Computed values

Formula & Symmetry & Case & Functional & Density of states within about 0.2 eV of the Fermi level [states/eV per atom] \\
\hline
AuCuSn2 & Pnnm & (001) surface, 4.4 Å film & DFT (PBEsol) & 0.570 \\